First-principles data

According to PET-OMAD-S+D3(BJ) (machine-learned potential), Na4BaAs2 (R-3m) has a ΔE_f of -0.62 eV/atom.

At the SevenNet-l3i5 (machine-learned potential) level, Ta2CrFe3 (R-3m) shows a ΔE_f of -0.21 eV/atom.

At the vdW-DF-C09 level, Zr4ZnIn intermetallic (C2/m) (remark: doubtful: it includes the strain energy of another functional's geometry) shows a ΔE_f of -0.19 eV/atom.

At the HSE06 level, BaAl2Ga2O7 (barium aluminum gallium oxide) (P63/m) shows a ΔE_f of -2.65 eV/atom.

According to HSE06, CoCuAl3 intermetallic (R3m) (remark: doubtful: it includes the strain energy of another functional's geometry) has a ΔE_f of -0.03 eV/atom.

At the HSE06 level, YCu4P2 (yttrium copper phosphide) (P42/mnm) (remark: doubtful: it includes the strain energy of another functional's geometry) shows a ΔE_f of -0.64 eV/atom.

At the SCAN+rVV10 level, Cd4PbSn3S8 (cadmium lead tin sulfide) (Pmm2) (remark: doubtful: it includes the strain energy of another functional's geometry) shows a ΔE_f of -0.58 eV/atom.

According to LAK, tetragonal YNbO4 (I41/a) (remark: doubtful: it includes the strain energy of another functional's geometry) has a ΔE_f of -3.59 eV/atom.

According to r²SCAN+D3(BJ)-ATM, MgY2Cd4 intermetallic (C2/m) has a ΔE_f of -0.31 eV/atom.

According to vdW-DF3-opt1, V8Au2AlSiB4 (Imm2) (remark: doubtful: it includes the strain energy of another functional's geometry) has a ΔE_f of -0.31 eV/atom.

According to WC, Ti6Ga2Se (Fm-3m) (remark: doubtful: it includes the strain energy of another functional's geometry) has a ΔE_f of -0.32 eV/atom.

At the HSE06 level, SrPb2O2Cl2 (C2/m) (remark: doubtful: it includes the strain energy of another functional's geometry) shows a ΔE_f of -1.73 eV/atom.

According to mBEEF, Mg3HgTe4 (P-43m) has a ΔE_f of -0.83 eV/atom.

According to MS0, U4Ir4GaSn (P4/m) (remark: doubtful: it includes the strain energy of another functional's geometry) has a ΔE_f of -0.37 eV/atom.

According to r²SCAN+rVV10, a sheet of CoTeBr (Pmmn) (1 layer) has a ΔE_f of -0.33 eV/atom.

At the PBEsol level, CrB-type LaGa shows a ΔE_f of -0.59 eV/atom.